Calculated properties

hexagonal tungsten disilicide in #180, -1% equibiaxial strain in (10-10) by PET-MAD-S 1.6+D3(BJ) (machine-learned potential) -> lowest ω_opt(Γ) (< 0 if imaginary) 158.4 cm^-1
TiNbMoCu intermetallic in #216, +1% equibiaxial strain in (001) by HSEsol -> lowest ω_opt(Γ) (< 0 if imaginary) 175.1 cm^-1
W2Nb in Cmcm, -2.4% biaxial strain in the (100) plane by DFT-r2SCAN -> lowest ω_opt(Γ) (< 0 if imaginary) 123.1 cm^-1
Ir3Co intermetallic in #221 by HSE12s (remark: doubtful: a missing or small moment may come from starting with too little spin, or none) -> lowest ω_opt(Γ) (< 0 if imaginary) 83.59 cm^-1
lanthanum gallium oxide La4Ga2O in #139 by SevenNet-0 (machine-learned potential) -> lowest ω_opt(Γ) (< 0 if imaginary) -91.28 cm^-1
NbZr2 in P6/mmm, on the lattice of HfZr2 by DFT-r2SCAN -> lowest ω_opt(Γ) (< 0 if imaginary) -37.25 cm^-1
Ta5Fe in P4/mmm, +2.4% biaxial strain in the (100) plane by DFT-PBEsol -> lowest ω_opt(Γ) (< 0 if imaginary) 59.25 cm^-1
beta-cristobalite silicon dioxide in #122, +4.5% equibiaxial strain in (110) by MACE-MPA-0 (machine-learned potential) -> lowest ω_opt(Γ) (< 0 if imaginary) 71.70 cm^-1
ordered AgGa1.5Al1.5 in #155 by PET-OMAD-S (machine-learned potential) -> lowest ω_opt(Γ) (< 0 if imaginary) 47.04 cm^-1
gallium tin antimonide GaSnSb in #164 by MACE-MPA-0 (machine-learned potential) -> lowest ω_opt(Γ) (< 0 if imaginary) 13.19 cm^-1
L10 FePt in P4/mmm, +2% uniaxial strain along [100] by MEAM (force field) -> lowest ω_opt(Γ) (< 0 if imaginary) 176.8 cm^-1
La2AsTe in #166, -1% equibiaxial strain in (11-20) by PET-OMat-S (machine-learned potential) -> lowest ω_opt(Γ) (< 0 if imaginary) 95.64 cm^-1